Computed values

At the r2SCAN level, tetragonal MgSnSb2 (I-42d) shows a volume of 34.8 Å³/atom.